{"compound": "In5Ga2PSb6", "space_group": "Cm", "system": "neutral Ga vacancy (site 1 of 2), 42-atom cell, from the pure elements", "method": "BEEF-vdW", "remark": "doubtful: it includes the strain energy of another functional's geometry", "defect formation enthalpy ΔHf [eV]": 1.91}